DFT results

HSE06 ΔSCF on r2SCAN+rVV10 geometries run on amino-functionalized (001) facet of monoclinic-phase HfO2, carrying 3.8 NH2 bridges and 3.8 OH bridges per nm², C atom (bonded to 2 C and O) of intact adsorbed hexafluoroacetylacetone (enol), surface coverage 0.95 nm⁻² (remark: its lab check passed, but had no case like this; the surface is metastable, as it has a lower form; at best metastable, as a reacted form is lower; a bond of the surface opens) finished: EB(C 1s) (adsorbate-free surface E_vac = 0, calibrated to one experimental line) = 291.34 eV
r2SCAN ΔSCF on r2SCAN+rVV10 geometries run on bare α-Al2O3 (1-102) substrate, C atom (in C5H7O2; bonded to O and 2 C; one of 2 alike) of reacted acetylacetone (enol) (split into C5H7O2 (on Al) and H (on O)), surface coverage 0.82 nm⁻² (remark: other products may be lower; less sure, as electrons probably drifted into a level that the hole pulls down) finished: EB(C 1s) (adsorbate-free surface E_vac = 0, calibrated to one experimental line) = 292.30 eV
HSE06 ΔSCF on r2SCAN+rVV10 geometries run on α-cristobalite SiO2(101) with 4.9 single silanols per nm², C atom (bonded to 3 H and C; one of 9 alike) of intact adsorbed Ga(tBu)3, coverage 0.61 per nm² (remark: its lab check passed, but had no case like this) finished: EB(C 1s) (adsorbate-free surface E_vac = 0, calibrated to one experimental line) = 289.40 eV